DFT results

With PBEsol on HSE06 geometries, we obtain for Ir on Ga's site in zinc-blende GaAs (F-43m) (charge +1, spin 1/2, about C3v symmetry, nucleus: As with 4 Ga at 2.45 to 2.46 Å, 6.14 Å from the atom with the most spin, mean of 3 alike) (remark: sensitive to the k-mesh) an arsenic-75 quadrupolar coupling constant C_Q of 14.6 MHz and a N↑ − N↓ in the atom's Voronoi cell of 0.017 electrons.